Simulation summary

According to PBEsol+SOC, Pt3Cu2 (space group R-3m) (at 8 GPa) has a density of states within about 0.2 eV of the Fermi level of 0.764 states/eV per atom.

At the TPSS level, GeSn (space group Pmma) (on the lattice of SiSn) shows a density of states within about 0.2 eV of the Fermi level of 0.070 states/eV per atom.

According to HISS, CuRu$_{7}$ (space group Cmm2, No. 35) has a density of states within about 0.2 eV of the Fermi level of 0.653 states/eV per atom.

According to r2SCAN+SOC, LaPtGe2Si (space group I4mm) has a density of states within about 0.2 eV of the Fermi level of 0.253 states/eV per atom.

At the WC level, Au$_{2}$Hf (space group I4/mmm, No. 139) shows a density of states within about 0.2 eV of the Fermi level of 0.507 states/eV per atom and a mean Fermi velocity of 3.076 10⁵ m/s.

According to r²SCAN, Ti4SiC2Sb (space group P-6m2) has a density of states within about 0.2 eV of the Fermi level of 0.492 states/eV per atom.

At the HSE06 level, Zr2C (space group P-3m1) shows a density of states within about 0.2 eV of the Fermi level of 0.415 states/eV per atom and a mean Fermi velocity of 4.302 10⁵ m/s.

According to vdW-DF-cx, Sn2S2SeTe (space group P3m1) (+0.5% uniaxial strain along [1-100]) has a density of states within about 0.2 eV of the Fermi level of 0.247 states/eV per atom, an energy relative to the unstrained cell of 0.086 meV/atom and a uniaxial stress, positive in tension of 0.273 GPa.

According to optB86b-vdW, Cu$_{3}$Ir$_{4}$ (space group R3, No. 146) has a density of states within about 0.2 eV of the Fermi level of 0.993 states/eV per atom.

At the SG4 level, Cu$_{3}$PTe$_{4}$ (space group P-43m, No. 215) shows a density of states within about 0.2 eV of the Fermi level of 0.397 states/eV per atom.

At the PBEsol level, Y2C (space group Cmcm) shows a density of states within about 0.2 eV of the Fermi level of 0.931 states/eV per atom and an energy relative to the R-3m structure of 88.07 meV/atom.

At the MS1 level, AlPdRhZr (space group I-4m2, No. 119) shows a density of states within about 0.2 eV of the Fermi level of 0.302 states/eV per atom and a mean Fermi velocity of 3.152 10⁵ m/s.